{"formula": "monoclinic HfO2", "sg": "P21/c, No. 14", "case": "N(O)–Li(i), charge +1, spin 1/2, on the O site with 3 Hf at a mean 2.08 Å, about C1 symmetry, nucleus: O with 3 Hf at 2.05 to 2.14 Å, 2.81 Å from the atom with the most spin", "xc": "PBEsol on HSE06 geometries", "remark": "this charge is never the stable one", "a_iso(¹⁷O) [MHz]": -7.37, "anisotropic part b of the ¹⁷O hyperfine interaction (A∥ = a_iso + 2b) [MHz]": -7.53, "e²qQ/h for ¹⁷O [MHz]": 0.69, "local spin population from Voronoi analysis [electrons]": 0.048}
{"formula": "Cl on N's site beside Cl on N's site in free-standing monolayer h-BN", "xc": "HSE06 hybrid DFT", "favoured charge state q for EF in the middle of the gap [e]": 0.00, "most positive thermodynamically stable charge [e]": 0.00, "minimum stable defect charge q_min [e]": -1}
{"formula": "monoclinic ZrO2", "sg": "P21/c, No. 14", "case": "Ir(Zr), net spin 1 μB at charge -2 and 0 μB at charge -3", "xc": "HSE06 hybrid DFT", "remark": "one charge is never the lowest (negative U); such energies were too low in their lab check", "classical (Franck-Condon) emission energy for radiative electron capture at charge -2 [eV]": 0.48, "vertical optical ionization energy, electron to the conduction band, initial charge state -3 [eV]": 2.23}
{"formula": "amorphous In-Ga oxide (In:Ga = 1:5)", "case": "O atom (bonded to 3 Ga at 1.86 to 1.88 Å) (the 3rd highest in coupling of 3 such), defect-free, quenched sample 4", "xc": "r2SCAN meta-GGA", "remark": "such values missed their lab check; a learned potential made the glass", "¹⁷O quadrupolar coupling constant C_Q [MHz]": 5.40, "electric-field-gradient (EFG) asymmetry η": 0.18}
{"formula": "interstitial O in amorphous In-Ga-Zn oxide (In:Ga:Zn = 1:1:4)", "case": "at a site where it rests at charge 0 as a peroxide ion, with O bonded to Zn at 2.00 Å, In at 2.20 Å, and O bonded to Zn at 1.97 Å, Zn at 1.99 Å, Fermi level at the conduction band minimum, against ½O2", "xc": "r2SCAN meta-GGA", "remark": "a learned potential made the glass; not checked against measurements, and a related check on crystals missed; one site in one model", "formation energy at charge 0 [eV]": 0.52}
{"formula": "Zn_3 cluster on α-cristobalite SiO2(101) functionalized with F at 4.9 per nm²", "case": "lowest form found, unreacted with the surface", "xc": "DFT (PBEsol)", "remark": "the same calculation in r2SCAN+rVV10 missed its lab check; the flat form isn't level", "energy gain per atom on clustering of isolated adatoms (positive if clustering is favourable) [eV]": 0.18, "energy to remove one atom from the cluster as an isolated adatom [eV]": 0.41, "E/atom above the bulk metal [eV]": 1.37, "mean adsorption energy per atom relative to free atoms (positive = exothermic) [eV]": 0.21}
{"formula": "the reaction CH3CH(CH3)NH2* → CH3CH(CH3)NH* + H* on Al-terminated Ni2Al3(10-11)", "xc": "rev-vdW-DF2", "remark": "this method missed its lab check", "activation energy from the adsorbed reactant [eV]": 0.81, "transition-state energy referenced to the vapor-phase reactant [eV]": -0.55}
{"formula": "Zn2SnO4 (P4122) with Sb on 12.5% of the Sn sites (1.5×10²¹ cm⁻³)", "case": "periodic array of neutral dopants, at the undoped r2SCAN lattice, no spin-orbit coupling", "xc": "r2SCAN meta-GGA", "remark": "the same calculation in HSE06 missed its lab check", "optical effective mass for E ∥ c (pure host, rigid bands, equal electron count) [m0]": 0.465, "m_opt,⊥c (undoped host, RBA, matched electron concentration) [m0]": 0.474}